DFT results

formula; symmetry; system; functional; remark; result; measured
Bi2Si3O9; P63/m, #176; Rh replacing Si, 1 in 6; DFT (LDA); -; "net spin moment of the cell 1 μB; largest spin moment on one atom 0.516 μB"; -
Al6AsSb5; Cm, #8; Te replacing Sb (site 4 of 5), 1 in 30; DFT (r2SCAN); doubtful; substitution energy 0.54 eV; -
MgCdZn4S6; P3m1, #156; neutral S vacancy defect (site 3 of 6), 36-atom cell; hybrid DFT (HSE06); -; "calculated widest gap near the Fermi level 2.533 eV; calculated gap between filled and empty levels 2.533 eV"; -
SrScAgSSe2; Cmcm, #63; -; PET-OMat-S (machine-learned potential); -; volume 23.3 Å³/atom; -
HfIrSn; F-43m; (110) surface, 11.1 Å film; vdW-DF-cx; doubtful: it includes the strain energy of another functional's geometry; surface energy 1.84 J/m2; -
Hf4SnC2Se; P-6m2, #187; (11-20)-oriented surface, 6.7 Å film; DFT-PBEsol; -; work function 3.68 eV; -
CaYNi2As2; P63/mmc, #194; Cu replacing Ni, 1 in 12; DFT (r2SCAN); -; density of states within about 0.4 eV of the Fermi level 0.463 states/eV per atom; -
BaMgSnAs2; Cc, #9; Ca replacing Ba, 1 in 6; DFT-PBEsol; -; "lattice constant a 4.546 Å; lattice constant b 16.73 Å; lattice constant c 7.056 Å; mean distance from the doped site to its 11 nearest neighbours 3.459 Å; change in volume per atom -1.971 %"; -
SrZrPI; R3m, #160; -; DFT (r2SCAN); -; formation energy -1.25 eV/atom; -
CoFe; Pm-3m, #221; (110)-oriented surface, 5.9 Å film; DFT (r2SCAN); -; magnetic moment 2.36 μB/atom; -
Zn3Se2Te; P63mc, #186; -; hybrid DFT (HSE06); -; calculated smallest direct gap 1.560 eV; -
Cd8SeTe7; R3m, #160; -; DFT (r2SCAN); -; formation energy -0.58 eV/atom; -
Rb2CuAgHfTe4; C222; -; DFT-PBEsol; -; formation energy -0.71 eV/atom; -
Na2AcBiSe4; P2/m; neutral Bi-on-Ac antisite, 32-atom cell, from the pure elements; hybrid DFT (HSE06); doubtful: it includes the strain energy of another functional's geometry; formation energy 4.56 eV; -
MoAs2; C2/m, #12; (110)-oriented surface, 6.1 Å film; DFT (r2SCAN); -; "mean distance to the nearest neighbour 2.534 Å; distance between the film's outermost nuclei 5.226 Å; shortest distance between two atoms 2.514 Å"; -
Zr3S; Cmcm, #63; (010)-oriented surface, 15.0 Å film; r²SCAN+SOC; doubtful: it includes the strain energy of another functional's geometry; surface energy 1.88 J/m2; -
TaAlCo2Cu2; Imm2, #44; -; EAM (force field); doubtful: the cell and its end members may not have kept one structure; energy of mixing from TaAlCo4 and TaAlCu4 in the F-43m structure 8.875 meV/atom; -
FeSi-type RuSi; P213, #198; Zn replacing Si, 1 in 16; hybrid DFT (HSE06); doubtful: it includes the strain energy of another functional's geometry; substitution energy 2.01 eV; -
MnNi3; R-3m, #166; (0001)-oriented surface, 4.0 Å film; PET-OMat-S (machine-learned potential); -; surface energy 1.96 J/m2; -
tetradymite-type Sb2SeTe2; R-3m, #166; S replacing Se, 1 in 13; r²SCAN+D3(BJ); -; "lattice constant a 4.191 Å; lattice constant c 30.58 Å; mean distance from the doped site to its 6 nearest neighbours 2.957 Å; change in volume per atom -0.256 %"; -
BaSrMn2O5; P4/mmm, #123; neutral O vacancy defect (site 1 of 2), 36-atom cell; hybrid DFT (HSE06); not the ground state; "density of states within about 0.4 eV of the Fermi level 0.056 states/eV per atom; spin polarisation near the Fermi level 80.87 %; net spin moment of the cell 32 μB; largest spin moment on one atom 3.654 μB"; -
VTe2H; R3m, #160; 2D sheet, 2 layers; TASK; -; electron affinity 3.75 eV; -
Ta2WMoSe8; P-6m2, #187; Cl replacing Se (site 2 of 4), 1 in 32; HSE06+D3(BJ); doubtful: the cell isn't fully relaxed; substitution energy 0.51 eV; -
Li2B4O7; I41cd, #110; F replacing O (site 3 of 4), 1 in 28; hybrid DFT (HSE06); -; "calculated widest gap near the Fermi level 3.734 eV; calculated gap between filled and empty levels 2.856 eV; net spin moment of the cell 1 μB; largest spin moment on one atom 0.146 μB"; undoped Li2B4O7 (I41cd): optical gap = 7.3 eV (absorption edge)